DFT results

Formula & Space group & Case & Functional & Remark & Result \\
\hline
ScOF & Fddd & Mg substituting for Sc, 1 in 8 & DFT (PBEsol) & - & net spin moment of the cell 1 μB; largest spin moment on one atom 0.182 μB \\
ordered GaSe$_{0.5}$S$_{0.5}$ & - & neutral $\mathrm{S_{Ga}}$ defect (next to 1 Ga, 2 S and 1 Se) in a sheet, 32-atom cell & DFT (PBEsol) & doubtful & electron affinity 5.24 eV \\
Cd2HgZn2Te5 & Cm & - & HSE06 hybrid DFT & - & theoretical widest gap near the Fermi level 1.094 eV; theoretical gap between filled and empty levels 1.094 eV \\
monoclinic LiPbBr$_3$ & P2$_1$/m, monoclinic & $\mathrm{Ga_{Pb}}$ defect, 1 in 6 & r2SCAN meta-GGA & - & net spin moment of the cell 1 μB; largest spin moment on one atom 0.379 μB \\
monoclinic TaV$_2$N(001) surface & C2/m, monoclinic & 8.4 Å film & AM05 & - & work function 2.88 eV \\
orthorhombic HfZr$_2$N & Immm, orthorhombic & neutral $\mathrm{V_{N}}$ defect, 36-atom cell & r2SCAN meta-GGA & - & density of states within about 0.4 eV of the Fermi level 0.622 states/eV per atom \\
trigonal Sc$_2$O(11$\bar{2}$0) surface & P$\bar{3}$m1, trigonal & 8.0 Å film & vdW-DF3-opt1 & - & density of states within about 0.2 eV of the Fermi level 1.076 states/eV per atom \\
orthorhombic SrO$_3$(010) surface & Aea2, orthorhombic & 12.9 Å film & sX-LDA & - & theoretical band gap 4.52 eV \\
monoclinic Ti$_2$TeSe$_6$ & C2/m, monoclinic & 2D form, 3 layers & HSE12 & - & electron affinity 4.88 eV \\
Mn2PdN & C2/m & P substituting for N, 1 in 8 & r2SCAN meta-GGA & - & density of states within about 0.4 eV of the Fermi level 0.410 states/eV per atom; spin polarisation near the Fermi level 6.85 %; net spin moment of the cell 0.705 μB; largest spin moment on one atom 3.684 μB \\
tetragonal LaAg$_2$Si$_2$(100) surface & I4/mmm, tetragonal & 4.3 Å film & HSEsol & doubtful: it includes the strain energy of another functional's geometry & surface energy 1.41 J/m² \\
ordered Ba$_{0.5}$Sr$_{0.5}$CuSi & - & thin film exposing the (11$\bar{2}$0) face, about 8 Å thick, with Cs for the outermost Ba & DFT (PBEsol) & - & density of states within about 0.2 eV of the Fermi level 0.825 states/eV per atom \\
Nb2V3W3 & Cmmm & - & MACE-MPA-0 (machine-learned potential) & - & volume 15.7 Å³ per atom \\
cubic Li$_3$SrTa$_4$O$_{12}$ & Im$\bar{3}$, cubic & $\mathrm{Zn_{Li}}$ defect, 1 in 6 & r2SCAN meta-GGA & - & density of states within about 0.4 eV of the Fermi level 0.176 states/eV per atom \\
MgIrP & P21/c & (010) surface, 7.7 Å film & DFT (PBEsol) & - & work function 4.37 eV \\
tetragonal Ca$_2$RhPd$_3$Ge$_4$ & P$\bar{4}$m2, tetragonal & - & r2SCAN meta-GGA & - & lattice constant a 4.142 Å; lattice constant c 10.71 Å \\